Calculated properties

[HSE06] MoAl3C4 in R-3m, constrained to the Ti3MoC4 lattice: DOS near E_F (about ±0.2 eV) = 0.285 states/eV per atom
[r2SCAN+SOC] Cu2Ag5 in I4/mmm: DOS near E_F (about ±0.2 eV) = 0.273 states/eV per atom
[vdW-DF-cx] GeBiS in C2/m, on the lattice of GeSbS: DOS near E_F (about ±0.2 eV) = 0.168 states/eV per atom
[rVV10] Sn3Te4 in R-3m, (0001) biaxial strain, ε = -0.75%: DOS near E_F (about ±0.2 eV) = 0.339 states/eV per atom, strain energy = 0.742 meV atom⁻¹, mean biaxial stress (tension positive) = -0.481 GPa
[HSE06] D019 Co3W in P63/mmc, +1.6% equibiaxial strain in (10-10), other strain components zero: DOS near E_F (about ±0.2 eV) = 0.427 states/eV per atom, spin polarization near the Fermi level = 54.92 %, largest on-site spin moment = 1.487 μ_B
[TPSS] hcp Mg in P63/mmc, +3% biaxial strain in the (0001) plane: DOS near E_F (about ±0.2 eV) = 0.402 states/eV per atom, average Fermi velocity = 9.942 10⁵ m/s
[PBEsol] AlCu2Ti in Fm-3m: DOS near E_F (about ±0.2 eV) = 0.431 states/eV per atom, average Fermi velocity = 4.873 10⁵ m/s, G_Hill = 64.21 GPa, Hill Young's modulus E_H = 168.3 GPa, elastic constant C11 = 186.4 GPa, elastic constant C12 = 129.3 GPa
[MS2] NbYGe in I4/mmm: DOS near E_F (about ±0.2 eV) = 1.068 states/eV per atom